Task: estimate the HSE06 on r2SCAN+rVV10 geometries result for (Y_Hf, V_O) defect pair at the 180° domain wall parallel to (100) in the polar orthorhombic Pca2₁ phase of HfO2 (with the tetragonal pattern reversed and the polar layers in register, charge +1, defect at (0, 0, 0) and (-0.25, -0.25, 0.25) of the non-polar parent's cell, 3-fold O site, one defect per 51 Å² of wall) (remark: not checked against measurements; uncorrected for its images' field, which can attract the wall).
Answer: abs(E_domain 1 − E_domain 2) of the defect 0.001 eV

Q: What does LDA on r2SCAN+rVV10 geometries give for La in place of Al at the 180° domain wall on (11-20) in wurtzite AlN (the armchair inversion boundary, charge 0, one defect per 107 Å² of wall) (remark: not checked against measurements)?
A: The abs(E_domain 1 − E_domain 2) of the defect is 0.000 eV.

Task: estimate the r2SCAN+rVV10 result for V_O at the 180° (010) domain wall in orthorhombic Pca2_1 Hf0.5Zr0.5O2 (tetragonal pattern preserved, polar layers aligned, layered cation ordering along c, charge state +2, defect at (0.25, 0.75, 0.25) in the nonpolar parent cell, 3-fold coordinated O site, one defect per 53 Å² of wall area) (remark: not checked against measurements; uncorrected for its images' field, which can attract the wall).
Answer: abs(E_domain 1 − E_domain 2) of the defect 0.009 eV

Task: estimate the LDA on r2SCAN+rVV10 geometries result for Al(Hf) substitutional point defect at the 180° domain wall with (100) wall plane in FE orthorhombic Pca2_1 Hf0.5Zr0.5O2 (with the tetragonal pattern reversed and the polar layers in register, cations ordered in planes that alternate along c, charge -1, defect at (0, 0, 0) of the non-polar parent's cell, one defect per 51 Å² of wall) (remark: not checked against measurements; uncorrected for its images' field, which can attract the wall).
Answer: abs(E_domain 1 − E_domain 2) of the defect 0.001 eV

Task: estimate the r2SCAN+rVV10 result for Ce in place of Hf at the head-to-tail 90° domain wall on (011) in polar orthorhombic (Pca21) HfO2 (a twin that exchanges b and c, by the operation (a,c,b), charge 0, defect at (0, 0, 0) of the non-polar parent's cell, one defect per 74 Å² of wall) (remark: not checked against measurements).
Answer: abs(E_domain 1 − E_domain 2) of the defect 0.001 eV

Q: What does r2SCAN+rVV10 give for Ba_Al at the 180° (10-10) domain wall in wurtzite AlN (IDB* boundary (zigzag), defect carrying charge -1, sheet density of one defect per 93 Å²) (remark: not checked against measurements; uncorrected for its images' field, which can attract the wall)?
A: The abs(E_domain 1 − E_domain 2) of the defect is 0.000 eV.

Q: What does LDA on r2SCAN+rVV10 geometries give for La(Hf) substitutional point defect at the 180° domain wall with (100) wall plane in FE orthorhombic Pca2_1 Hf0.5Zr0.5O2 (with the tetragonal pattern reversed and the polar layers in register, cations ordered in planes that alternate along c, charge -1, defect at (0, 0, 0) of the non-polar parent's cell, one defect per 51 Å² of wall) (remark: not checked against measurements; uncorrected for its images' field, which can attract the wall)?
A: The abs(E_domain 1 − E_domain 2) of the defect is 0.000 eV.

Q: What does HSE06 on r2SCAN+rVV10 geometries give for Y in place of Hf paired with a vacancy of O at the 180° domain wall on (010) in polar orthorhombic (Pca21) Hf0.5Zr0.5O2 (with the tetragonal pattern kept and the polar layers in register, cations ordered in planes that alternate along c, charge +1, defect at (0, 0, 0) and (0.25, -0.25, -0.25) of the non-polar parent's cell, 3-fold O site, one defect per 53 Å² of wall) (remark: not checked against measurements; uncorrected for its images' field, which can attract the wall; the defect changes its form as the wall passes)?
A: The abs(E_domain 1 − E_domain 2) of the defect is 0.050 eV.

Q: What does PBEsol on r2SCAN+rVV10 geometries give for (Al_Hf, V_O) defect pair at the 180° domain wall parallel to (100) in the polar orthorhombic Pca2₁ phase of HfO2 (with the tetragonal pattern reversed and the polar layers in register, charge +1, defect at (0, 0, 0) and (-0.25, -0.25, 0.25) of the non-polar parent's cell, 3-fold O site, one defect per 51 Å² of wall) (remark: not checked against measurements; uncorrected for its images' field, which can attract the wall)?
A: The abs(E_domain 1 − E_domain 2) of the defect is 0.003 eV.

Q: What does PBEsol on r2SCAN+rVV10 geometries give for (La_Zr, V_O) defect pair at the 180° domain wall parallel to (100) in the polar orthorhombic Pca2₁ phase of ZrO2 (with the tetragonal pattern reversed and the polar layers in register, charge +1, defect at (0, 0, 0) and (0.25, -0.25, 0.25) of the non-polar parent's cell, 3-fold O site, one defect per 51 Å² of wall) (remark: not checked against measurements; uncorrected for its images' field, which can attract the wall)?
A: The abs(E_domain 1 − E_domain 2) of the defect is 0.003 eV.

Q: What does r2SCAN+rVV10 give for (Al_Zr, V_O) defect pair at the 180° domain wall parallel to (100) in the polar orthorhombic Pca2₁ phase of ZrO2 (with the tetragonal pattern reversed and the polar layers in register, charge +1, defect at (0, 0, 0) and (0.25, -0.25, -0.25) of the non-polar parent's cell, 3-fold O site, one defect per 51 Å² of wall) (remark: not checked against measurements; the defect partly reverses its neighbours; the defect changes its form as the wall passes; uncorrected for its images' field, which can attract the wall)?
A: The abs(E_domain 1 − E_domain 2) of the defect is 0.369 eV.

Task: estimate the r2SCAN on r2SCAN+rVV10 geometries result for a protonic defect bonded to O at the (100) 180° domain wall of ferroelectric orthorhombic ZrO2 (space group Pca2₁) (tetragonal mode in phase across the wall, in-register polar layers, +1 charge state, defect position (0.25, 0.75, 0.25) in nonpolar parent cell units, O site of coordination number 3, one defect every 51 Å² of wall) (remark: not checked against measurements; uncorrected for its images' field, which can attract the wall).
Answer: abs(E_domain 1 − E_domain 2) of the defect 0.008 eV